Calculations on the fcc Cu(111) / 7 atomic planes of Ta-terminated WC-type TaN(0001) / fcc Cu(111) junction (listed from the bottom up, matched at 4:3:4 surface cells, strained by up to 0.4%, each crystal's close-packed rows turned from the last one's by 30° then 30°, the two leads twinned) with LAK + Landauer transport (remark: the same calculation in r2SCAN missed its lab check on sharp joins of pure metals; an idealized interface; tunneling, so only an order of magnitude) yield an area-normalized resistance of 342 fΩ m², a mean electron reflection probability of 99.7 % and a Landauer conductance per unit area of 0.002915 ×10¹⁵ S/m².
Calculations on a SrTiO3–CaHfO3 perovskite superlattice with (111) orientation (2 and 2 cation planes in turn, stress-free, space group R3, pseudocubic axes a ≤ b ≤ c) with r2SCAN+rVV10 (remark: this method missed its lab check; the cell is polar, so this may be a frozen ferroelectric's response; omits the quantum motion that keeps real SrTiO3 non-polar) yield a frequency of the a-polarised soft phonon of 201 cm^-1, a b-axis soft-mode frequency of 187 cm^-1, a soft-mode frequency (E ∥ c) of 201 cm^-1, a ratio of the soft-mode dielectric strength to the ionic permittivity along a of 0.15, a b-axis soft-mode contribution normalized to the b-axis ionic dielectric constant of 0.14 and a soft-mode fraction of the ionic dielectric constant along c of 0.10.
With r2SCAN+rVV10 on rev-vdW-DF2 geometries, we obtain for Sc/1H-NbS2 monolayer with one upper-face S monovacancy (one Sc atom, no substrate) (remark: this method missed its lab check; noisy, as this method makes the sheet falsely magnetic) an ETS (through-sheet penetration, free atom = 0) of -3.72 eV and an ETS for penetration vs. adatom on the pristine sheet of 2.96 eV.
Calculations on a free-standing (001) film of 6 cation layers cut from monoclinic (P21/c) HfO2 (2×1 cell, bare, doped with 1 Ti for Hf per 53 Å² cell, dopants in the second cation layer) with one-shot HSE06 on r2SCAN+rVV10 orbitals and geometries (remark: not checked against measurements; the k-mesh can miss a band edge) yield an IP (surface near the dopants) of 8.16 eV, a VBM depth below the far-side vacuum level of 8.17 eV, an electron affinity of the surface near the dopants of 3.21 eV, an electron affinity of the far surface of 3.21 eV and a calculated band gap (counting any surface states) of 4.96 eV.